{"formula": "bare Cu(100) slab", "case": "reaction [C4H9S]* + Ru(EtCp)2 → EtCp* + [C4H9S]Ru(EtCp) (Ru(EtCp)2 = bis(ethylcyclopentadienyl)ruthenium) at a full inhibitor layer of butanethiol (bound by BuSH → C4H9S* + ½ H2; 5.9 per nm²), 1.01 nm² cell, gas at 10 Pa", "xc": "transition-state theory on rev-vdW-DF2//r²SCAN+rVV10", "remark": "not checked against measurements; a surface atom is drawn up, over an unknown barrier; an inhibitor lifts off the surface, over an unknown barrier; crowded by its periodic images; from a constrained structure, not a true saddle; the final products' energy is unknown; with estimated vibrations", "log10(net TOF / s⁻¹) at 150 °C, without competing reactions": -50.2, "log10(net TOF / s⁻¹) at 250 °C, without competing reactions": -40.7, "log10(net TOF / s⁻¹) at 350 °C, without competing reactions": -34.3}
{"formula": "NH2/OH/NH-terminated amorphous Si2N2O (1.7, 3.4 and 3.4 groups/nm², respectively)", "case": "reaction N-H* + Ru(PhEt)(Et-chd) → N-Ru(PhEt)(Et-chd·H)* (Ru(PhEt)(Et-chd) = (1-ethyl-1,4-cyclohexadiene)(ethylbenzene)ruthenium), 1.18 nm² cell", "xc": "r²SCAN+rVV10", "remark": "one patch of a glass that a learned potential made; the slab has a lower form", "dTS(H–C) of the bond formed in the reaction [Å]": 1.12, "dTS(Ru–N) of the bond formed in the reaction [Å]": 3.23, "N–H separation at the saddle point for the bond that breaks [Å]": 2.11, "lower bound on ν_imag of the transition state [cm^-1]": 216}
{"formula": "(0001)-oriented Ru with a (2×2) superstructure of hcp-bound O (one O per four surface Ru atoms)", "case": "bis(ethylcyclopentadienyl)ruthenium adsorbed on a full inhibitor layer of aniline (bound by aniline → C6H6N* + ½ H2; 4.0 per nm²), 1.76 nm² cell", "xc": "rev-vdW-DF2//r²SCAN+rVV10", "remark": "not checked against measurements", "molecular ΔE_ads (negative for binding) [eV]": -0.60}
{"formula": "Si(100)-2×1:Cl, with a single Cl on every dimer atom", "case": "reaction Ru(PhEt)(Et-chd) → Ru(PhEt)* + Et-chd (Ru(PhEt)(Et-chd) = (1-ethyl-1,4-cyclohexadiene)(ethylbenzene)ruthenium), 1.18 nm² cell", "xc": "optB88-vdW//r²SCAN+rVV10", "remark": "not checked against measurements", "reaction energy to the adsorbed products, relative to the separated reactants [eV]": 0.54, "overall energy change of reaction from isolated reactants to isolated products [eV]": 1.24, "by-product desorption energy [eV]": 0.71}
{"formula": "amorphous SiO2 with 4.1 OH per nm²", "case": "Mo(CO)6 adsorbed on a full inhibitor layer of (dimethylamino)dimethyl(octyl)silane (bound by SiMe2(nOct)(NMe2) + H* → SiC10H23* + C2H7N; 2.8 per nm²), 1.45 nm² cell", "xc": "transition-state theory on r²SCAN+rVV10", "remark": "not checked against measurements; one patch of a glass that a learned potential made; the slab has a lower form; with estimated vibrations", "Arrhenius activation energy of molecular desorption at 250 °C [eV]": 0.65, "log10 of the attempt frequency for molecular desorption in s⁻¹ at 250 °C": 16.4, "decadic logarithm of the molecular desorption rate constant in s⁻¹ at 150 °C": 8.7, "decadic logarithm of the molecular desorption rate constant in s⁻¹ at 250 °C": 10.2, "decadic logarithm of the molecular desorption rate constant in s⁻¹ at 350 °C": 11.2}
{"formula": "a-HfO2 with a surface OH coverage of 6.7 per nm²", "case": "reaction O-H* + Hf(OiPr)4 → O-Hf(OiPr)3* + iPrOH (Hf(OiPr)4 = tetraisopropoxohafnium), 2.39 nm² cell", "xc": "r²SCAN+rVV10", "remark": "this method missed its lab check on barriers; one patch of a glass that a learned potential made", "activation energy from the adsorbed state [eV]": 0.78, "energy of the transition state with respect to the separated reactants [eV]": -2.68}
{"formula": "bare TiN(100)", "case": "reaction Mo(CO)6 → Mo(CO)5* + CO* at a full inhibitor layer of 1-octanethiol (bound by OctSH → C8H17S* + ½ H2; 5.6 per nm²), 1.78 nm² cell, gas at 10 Pa", "xc": "transition-state theory on optB88-vdW//r²SCAN+rVV10", "remark": "not checked against measurements; from a constrained structure, not a true saddle; other bonds change too; with estimated vibrations", "Arrhenius Ea of the reaction from the adsorbed state at 250 °C [eV]": 8.77, "log10 of the rate constant from the adsorbed state in s⁻¹ at 250 °C": -73.9, "log10 of the probability of reaction per gas-surface collision at 250 °C": -87.3}
{"formula": "a-Al2O3 with a surface OH coverage of 7.2 per nm²", "case": "reaction O-[C3H9Si]* + ZnEt2 → O-ZnEt* + [C3H9Si]Et (ZnEt2 = diethylzinc) at a full inhibitor layer of (dimethylamino)trimethylsilane (bound by SiMe3(NMe2) + H* → SiC3H9* + C2H7N; 2.7 per nm²), 1.11 nm² cell", "xc": "rev-vdW-DF2//r²SCAN+rVV10", "remark": "not checked against measurements; one patch of a glass that a learned potential made; the slab has a lower form", "energy of the transition state with respect to the separated reactants [eV]": 1.48, "activation energy from the adsorbed state [eV]": 2.10, "reaction energy to the adsorbed products, relative to the separated reactants [eV]": -0.13, "overall energy change of reaction from isolated reactants to isolated products [eV]": 0.37}
{"formula": "wurtzite CoO(0001) with 5.7 bridging OH per nm² (a model of cobalt's native oxide)", "case": "trimethoxy(propyl)silane adsorbed, 1.40 nm² cell", "xc": "transition-state theory on r²SCAN+rVV10", "remark": "not checked against measurements; includes a rearrangement of the surface", "Arrhenius activation energy of molecular desorption at 250 °C [eV]": 1.42, "log10 of the attempt frequency for molecular desorption in s⁻¹ at 250 °C": 22.5, "decadic logarithm of the molecular desorption rate constant in s⁻¹ at 150 °C": 5.6, "decadic logarithm of the molecular desorption rate constant in s⁻¹ at 250 °C": 8.8, "decadic logarithm of the molecular desorption rate constant in s⁻¹ at 350 °C": 11.0, "decadic logarithm of the molecular desorption rate constant in s⁻¹ at 450 °C": 12.6}
{"formula": "bare Mo(110) slab", "case": "reaction Mo(CO)6 → Mo(CO)5* + CO* at a full inhibitor layer of pyridine (bound by pyridine → C5H4N* + ½ H2; 4.6 per nm²), less one molecule per cell,, 1.54 nm² cell, gas at 10 Pa", "xc": "transition-state theory on optB88-vdW//r²SCAN+rVV10", "remark": "not checked against measurements; from a constrained structure, not a true saddle; the rate leaves out the wait in a deeper state, so may be far too fast; the top may be a constrained point on the way into the layer; with estimated vibrations", "log10(net TOF / s⁻¹) at 150 °C, without competing reactions": 0.5, "log10(net TOF / s⁻¹) at 250 °C, without competing reactions": -0.3, "log10(net TOF / s⁻¹) at 350 °C, without competing reactions": -0.7}
{"formula": "bare W(110) slab", "case": "reaction Hf(NO3)4 → HfN4O12* (with its ring open) at a full inhibitor layer of aniline (bound by aniline → C6H6N* + ½ H2; 2.7 per nm²), 1.48 nm² cell, gas at 10 Pa", "xc": "transition-state theory on optB88-vdW//r²SCAN+rVV10", "remark": "not checked against measurements; from a constrained structure, not a true saddle; the adsorbed precursor is ionized, so this holds only at about one per cell; the inhibitors move aside, over an unknown barrier; with estimated vibrations", "log10(net TOF / s⁻¹) at 150 °C, without competing reactions": 4.1, "log10(net TOF / s⁻¹) at 250 °C, without competing reactions": 4.0, "log10(net TOF / s⁻¹) at 350 °C, without competing reactions": 4.0}
{"formula": "amorphous Si3N4 surface with 4.3 NH2 nm⁻² and 4.3 NH nm⁻²", "case": "reaction [C6H12BO2]* + Ru(tmm)(CO)3 → [C6H12BO2]Ru(tmm)(CO)2* + CO (Ru(tmm)(CO)3 = tricarbonyl(trimethylenemethane)ruthenium) at a full inhibitor layer of pinacolborane (bound by HBpin + H* → BC6H12O2* + H2; 1.7 per nm²), less one molecule per cell,, 1.16 nm² cell, gas at 10 Pa", "xc": "transition-state theory on r²SCAN+rVV10", "remark": "not checked against measurements; its edge-sharing tetrahedra may be unusually reactive; one patch of a glass that a learned potential made; the slab has a lower form; with estimated vibrations", "log10 of the prefactor of the reaction from the adsorbed state in s⁻¹ at 250 °C": 13.6, "log10 of the rate constant from the adsorbed state in s⁻¹ at 250 °C": -6.0}